Calculated properties

## fluorine-terminated (0001) surface of α-quartz SiO2 (9.7 F atoms per nm²), etch step (*O)2SiF2 + HF(g) + H2O(g) → (*O)SiF3 + *OH + H2O(g) (HF breaking the Si-O back bond, with H2O as the proton's relay), in-plane cell area of 1.44 nm²
rev-vdW-DF2//r²SCAN+rVV10 results
remark: not checked against measurements; a better way to the gas may need less; a state may be no true minimum
energy required to desorb the volatile reaction product: 0.57 eV

## amorphous Si3N4 with 4.3 F and 4.3 NH per nm², etch step (*N)2(*NH)SiF + HF(g) + HF(g) → (*N)(*NH)SiF2 + *NH + HF(g) (HF breaking the Si-N back bond (to *N), with a second HF as the proton's relay), at the Si that starts bonded to F at 1.59, N at 1.69, N at 1.80 and N at 1.84 Å, whose 1.80 Å bond breaks, 1.16 nm² cell
r²SCAN+rVV10 results
remark: not checked against measurements; a better way to the gas may need less; a ligand bridges two atoms, which the equation doesn't show; its edge-sharing tetrahedra may be unusually reactive; one patch of a glass that a learned potential made; one site of one small amorphous model; the surface is metastable, as it has a lower form
energy required to desorb the volatile reaction product: 0.56 eV

## Si(110):H (1 H per top Si), etch step (*Si)(*SiH)2Si• + SF4(g) → (*Si)(*SiH)2SiF + SF3(g) (the dangling bond taking F from SF4), in-plane cell area of 1.25 nm²
HSE06-D3(BJ)//r²SCAN+rVV10 results
remark: not checked against measurements; a structure isn't fully relaxed; its electronic state is in doubt
energy required to desorb the volatile reaction product: 0.20 eV